formula	case	method	remark	minimum energy thermochemically required for the reaction at 0 K [eV]
gas-phase ion-pair formation e⁻ + MgCpPh → MgPh⁺ + Cp⁻ + e⁻	-	PBE0-D3(BJ)//ωB97X-D3(BJ)	not checked against measurements	8.39
gas-phase dissociative electron attachment e⁻ + Ti(NMe2)3(OSiH3) → Ti(NMe2)2(OSiH3) + NMe2⁻	-	r2SCAN-D4//ωB97X-D3(BJ)	not checked against measurements	2.92
the gas-phase ion-pair formation e⁻ + GeF(hmds) → GeF⁻ + hmds⁺ (rearranged) + e⁻	hmds: bis(trimethylsilyl)amido	ωB97M-V//ωB97X-D3(BJ)	not checked against measurements	8.70
gas-phase dissociative electron attachment e⁻ + AsH(NEt2)2 → As(NEt2)2⁻ + H	-	r2SCAN-D4//ωB97X-D3(BJ)	not checked against measurements	1.90
gas-phase dissociative ionization e⁻ + Mo(CO)5(SMe2) → Mo(CO)4(SMe2) + CO⁺ + 2 e⁻	-	ωB97M-V//ωB97X-D3(BJ)	not checked against measurements	15.68
the gas-phase dissociative ionization e⁻ + Re(NMe2) → Re + NMe2⁺ (rearranged) + 2 e⁻	-	CCSD(T)//ωB97X-D3(BJ)	not checked against measurements	7.85
gas-phase ion-pair formation e⁻ + SnEt2Cl → SnEt2⁺ + Cl⁻ + e⁻	-	CCSD(T)//ωB97X-D3(BJ)	not checked against measurements	6.97
gas-phase dissociative ionization e⁻ + TiCl(NMe2) → TiCl + NMe2⁺ (rearranged) + 2 e⁻	-	r2SCAN-D4//ωB97X-D3(BJ)	not checked against measurements	9.49
gas-phase dissociative ionization e⁻ + Pt(vtms)(CO)2 → Pt(CO)2 + SiMe3(vinyl)⁺ + 2 e⁻	vtms: vinyltrimethylsilane	ωB97M-V//ωB97X-D3(BJ)	not checked against measurements	10.39
gas-phase dissociative ionization e⁻ + YH(NEtMe)2 → Y(NEtMe)2⁺ (rearranged) + H + 2 e⁻	-	ωB97M-V//ωB97X-D3(BJ)	not checked against measurements	7.94
gas-phase ion-pair formation e⁻ + BH(iPr)2 → B(iPr)2⁺ + H⁻ + e⁻	-	r2SCAN-D4//ωB97X-D3(BJ)	not checked against measurements	9.31
gas-phase dissociative ionization e⁻ + Ni(CO)2(NCMe) → Ni(CO)2⁺ + MeCN + 2 e⁻	NCMe: acetonitrile	B2GP-PLYP-D3(BJ)//ωB97X-D3(BJ)	not checked against measurements	10.12